Computed values

| Crystal | Symmetry | Theory | Cell volume per atom [Å3/atom] |
|---|---|---|---|
| BaCaBeSb2 | Cmc21 | PBEsol | 28.9 |